DyIrGe (Pnma) / r2SCAN / field gradient Vzz (Ir): 14.0 ×10²¹ V/m² / field gradient's asymmetry (Ir): 0.89 / quadrupole coupling size (Ir): 275 MHz / highest NQR line (Ir): 155 MHz
MoRh2Pt2 (C2/m) / r2SCAN / field gradient Vzz (Pt): -3.31 ×10²¹ V/m² / field gradient's asymmetry (Pt): 0.03
EuAuCd (Pnma) / r2SCAN / field gradient Vzz (Au): 21.4 ×10²¹ V/m² / field gradient's asymmetry (Au): 0.74
IrZn2Ga (P63/mmc) / r2SCAN / field gradient Vzz (Ir): -15.6 ×10²¹ V/m² / field gradient's asymmetry (Ir): 0.00 / quadrupole coupling size (Ir): 308 MHz / highest NQR line (Ir): 154 MHz
Ti5Pt2C3 (R-3m) / r2SCAN / field gradient Vzz (Pt): 7.97 ×10²¹ V/m² / field gradient's asymmetry (Pt): 0.00
RbScAu2Sb2 (P-3m1) / r²SCAN+rVV10 / field gradient Vzz (Au): 31.0 ×10²¹ V/m² / field gradient's asymmetry (Au): 0.00 / quadrupole coupling size (Au): 410 MHz / highest NQR line (Au): 205 MHz
AgAuF3 (Pmmn) / r2SCAN / field gradient Vzz (Au): -9.81 ×10²¹ V/m² / field gradient's asymmetry (Au): 0.08 / quadrupole coupling size (Au): 130 MHz / highest NQR line (Au): 64.9 MHz
CaAuZnSi2 (I-4m2) / r2SCAN / field gradient Vzz (Au): -12.5 ×10²¹ V/m² / field gradient's asymmetry (Au): 0.00
IrIn2Ga (I41/amd) / r2SCAN / field gradient Vzz (Ir): -7.78 ×10²¹ V/m² / field gradient's asymmetry (Ir): 0.00 / quadrupole coupling size (Ir): 153 MHz / highest NQR line (Ir): 76.7 MHz
La2PdAuGe2 (P-6m2) / r2SCAN / field gradient Vzz (Au): 34.0 ×10²¹ V/m² / field gradient's asymmetry (Au): 0.00 / quadrupole coupling size (Au): 450 MHz / highest NQR line (Au): 225 MHz
Na2HgF4 (I41/amd) / r2SCAN / field gradient Vzz (Hg): 27.4 ×10²¹ V/m² / field gradient's asymmetry (Hg): 0.00
Hg2OsCl8 (C2/m) / r²SCAN+rVV10 / field gradient Vzz (Hg): -34.8 ×10²¹ V/m² / field gradient's asymmetry (Hg): 0.13 / quadrupole coupling size (Hg): 326 MHz / highest NQR line (Hg): 163 MHz / field gradient Vzz (Os): 8.50 ×10²¹ V/m² / field gradient's asymmetry (Os): 0.28